DFT results

At the r2SCAN level, tetragonal InRh₃V₂ (space group P4/mmm) shows a volume-normalised absorption cross-section of a small spherical particle in water over 400–700 nm of 9.8 μm²/μm³ and a volume-normalised absorption cross-section of a small spherical particle in water over 700–1350 nm of 3.6 μm²/μm³.
At the r2SCAN level, tetragonal Ga₃IrSr (space group I4mm) shows a volume-normalised absorption cross-section of a small spherical particle in water over 400–700 nm of 26 μm²/μm³ and a volume-normalised absorption cross-section of a small spherical particle in water over 700–1350 nm of 3.6 μm²/μm³.
According to r2SCAN, monoclinic Ca₂In₃MgPt₂ (space group Cm) has a volume-normalised absorption cross-section of a small spherical particle in water over 400–700 nm of 19 μm²/μm³ and a volume-normalised absorption cross-section of a small spherical particle in water over 700–1350 nm of 5.9 μm²/μm³.
At the r2SCAN level, orthorhombic Ca₄GaNi₃ (space group Pmm2) shows a volume-normalised absorption cross-section of a small spherical particle in water over 400–700 nm of 22 μm²/μm³ and a volume-normalised absorption cross-section of a small spherical particle in water over 700–1350 nm of 7.1 μm²/μm³.
At the r2SCAN level, orthorhombic Ge₂PtSm (space group Immm) shows a volume-normalised absorption cross-section of a small spherical particle in water over 400–700 nm of 12 μm²/μm³ and a volume-normalised absorption cross-section of a small spherical particle in water over 700–1350 nm of 6.0 μm²/μm³.
At the r2SCAN level, Hf3Mn2Pt (space group P4/mmm) shows a volume-normalised absorption cross-section of a small spherical particle in water over 400–700 nm of 10 μm²/μm³ and a volume-normalised absorption cross-section of a small spherical particle in water over 700–1350 nm of 3.6 μm²/μm³.
According to r2SCAN, half-Heusler InLiSn has a volume-normalised absorption cross-section of a small spherical particle in water over 400–700 nm of 8.0 μm²/μm³ and a volume-normalised absorption cross-section of a small spherical particle in water over 700–1350 nm of 3.5 μm²/μm³.
According to r2SCAN, trigonal Ga₂HfPd₃ (space group P3̄m1) has a volume-normalised absorption cross-section of a small spherical particle in water over 400–700 nm of 18 μm²/μm³ and a volume-normalised absorption cross-section of a small spherical particle in water over 700–1350 nm of 6.7 μm²/μm³.